DFT results

beta-Si3N4, Tc_Si defect, charge +2, spin 1/2, about Cs symmetry, nucleus: N with 2 Si at 1.79 Å and 1 Tc at 1.85 Å, 1.85 Å from the atom with the most spin | r²SCAN on HSE06 geometries | ¹⁴N quadrupole coupling constant e²qQ/h -1.35 MHz | Voronoi atomic spin population ρ 0.188 electrons
α-GaN, nearest-neighbor Sc_Ga–V_N pair, charge -1, spin 1, about Cs symmetry, nucleus: N with 4 Ga at 1.92 to 2.00 Å, 3.64 Å from the atom with the most spin, mean of 4 alike | r²SCAN on HSE06 geometries (remark: the ground state is unsure) | ¹⁴N quadrupole coupling constant e²qQ/h -0.19 MHz | Voronoi atomic spin population ρ 0.075 electrons